First-principles data

| compound | symmetry | system | method | result |
|---|---|---|---|---|
| ZrI₂Cl | Ama2 | Hf replacing Zr, site fraction 1/8 | r²SCAN+D3(BJ) | unit-cell edge length a 6.331 Å; b-axis lattice constant 7.297 Å; c-axis lattice parameter 12.40 Å; ⟨d⟩ from the doped site to its 8 NNs 2.861 Å; relative change in mean atomic volume -0.133 % |
| SrV4O10 | P-1 | Pt substituting for V (site 3 of 4), 1 in 8 | DFT (r2SCAN) | unit-cell edge length a 6.119 Å; b-axis lattice constant 7.370 Å; c-axis lattice parameter 9.079 Å; ⟨d⟩ from the doped site to its 5 NNs 1.962 Å; relative change in mean atomic volume 2.198 % |
| Fe5Co3 | R-3m | Zn substituting for Fe (next to 5 Co and 3 Fe), 1 in 20 | DFT (r2SCAN) | unit-cell edge length a 4.015 Å; c-axis lattice parameter 19.67 Å; ⟨d⟩ from the doped site to its 8 NNs 2.491 Å; relative change in mean atomic volume 0.380 % |
| ordered Sn₀.₀₆₂₅Ge₀.₈₇₅Si₀.₀₆₂₅ | R3m | - | DFT (r2SCAN) | unit-cell edge length a 4.044 Å; c-axis lattice parameter 79.24 Å |
| In₅AlP₆ | C2 | - | DFT (r2SCAN) | unit-cell edge length a 13.03 Å; b-axis lattice constant 5.831 Å; c-axis lattice parameter 8.247 Å |
| Ti3Co2Cu3 | P-62m | Ag substituting for Cu, 1 in 9 | DFT (r2SCAN) | unit-cell edge length a 6.586 Å; c-axis lattice parameter 2.852 Å; ⟨d⟩ from the doped site to its 12 NNs 2.780 Å; relative change in mean atomic volume 1.478 % |
| RbAgBr₃ | I4/m | - | DFT (r2SCAN) | unit-cell edge length a 7.573 Å; c-axis lattice parameter 10.94 Å; theoretical density 4.585 g/cm3; mean nearest-neighbour distance 2.826 Å; mean Rb–neighbor distance (12 nearest neighbors) 3.816 Å |
| zircon-type LaVO₄ | - | In replacing vanadium, site fraction 1/6 | DFT (r2SCAN) | unit-cell edge length a 7.448 Å; c-axis lattice parameter 6.699 Å; ⟨d⟩ from the doped site to its 4 NNs 2.014 Å; relative change in mean atomic volume 1.895 % |
| Sc₂S₃ | R-3 | Ti replacing Sc (site 1 of 3), site fraction 1/12 | hybrid DFT (HSE06) | unit-cell edge length a 6.415 Å; c-axis lattice parameter 18.03 Å; ⟨d⟩ from the doped site to its 6 NNs 2.500 Å; relative change in mean atomic volume -1.607 % |
| Y₃Au₂Zn | P4/mmm | - | DFT (r2SCAN) | unit-cell edge length a 3.575 Å; c-axis lattice parameter 10.74 Å; theoretical density 8.781 g/cm3; mean nearest-neighbour distance 3.084 Å; minimum atomic pair distance r_min 3.070 Å |
| Na₃InP₂ | P2₁/c | Ge replacing In (site 1 of 2), site fraction 1/8 | DFT (r2SCAN) | unit-cell edge length a 9.388 Å; b-axis lattice constant 7.330 Å; c-axis lattice parameter 15.28 Å; ⟨d⟩ from the doped site to its 4 NNs 2.494 Å; relative change in mean atomic volume -0.297 % |
| Ba₂Lu₂O₅ | Ima2 | P replacing O (site 1 of 3), site fraction 1/20 | hybrid DFT (HSE06) | unit-cell edge length a 16.98 Å; b-axis lattice constant 6.289 Å; c-axis lattice parameter 6.167 Å; ⟨d⟩ from the doped site to its 2 NNs 2.635 Å; relative change in mean atomic volume 2.454 % |
| TaPtS₂Se₂ | P3m1 | Nb replacing Ta, site fraction 1/4 | r²SCAN+rVV10 | unit-cell edge length a 3.529 Å; c-axis lattice parameter 11.65 Å; ⟨d⟩ from the doped site to its 6 NNs 2.566 Å; relative change in mean atomic volume 0.000 % |
| Cu2HgSnS4 | I-42m | Al substituting for Cu, 1 in 8 | DFT (r2SCAN) | unit-cell edge length a 5.618 Å; c-axis lattice parameter 11.11 Å; ⟨d⟩ from the doped site to its 4 NNs 2.294 Å; relative change in mean atomic volume 2.717 % |
| La₆AuGa | C2/m | - | DFT (r2SCAN) | unit-cell edge length a 7.838 Å; b-axis lattice constant 7.842 Å; c-axis lattice parameter 8.960 Å |
| Sr₂Pt₃AgGe₄ | C222 | Al replacing Ge (site 3 of 3), site fraction 1/12 | DFT (r2SCAN) | unit-cell edge length a 6.283 Å; b-axis lattice constant 6.304 Å; c-axis lattice parameter 10.14 Å; ⟨d⟩ from the doped site to its 5 NNs 2.563 Å; relative change in mean atomic volume 0.098 % |